Calculated properties

[r2SCAN] K3Cu2AgC6 (space group C2/m): effective mass of electrons = 0.53 m0